DFT-PBEsol gives HfP4Pt4Ti2 (I-42m) (remark: without LO-TO splitting) a highest zone-center phonon of 366 cm⁻¹.
vdW-DF3-opt1 predicts that L12 Al3Zr (at 6 GPa) (remark: without LO-TO splitting) has a highest zone-center phonon of 353 cm⁻¹.